First-principles data

bare TiN(100), reaction WF6 → WF5* + F* at a full inhibitor layer of acetylacetone (enol) (bound by Hacac → C5H7O2* + ½ H2; 3.4 per nm²), 1.78 nm² cell / r2SCAN+rVV10 / d(W–F) of the reacting pair at the TS 2.65 Å / d(F–Ti) of the reacting pair at the TS 1.96 Å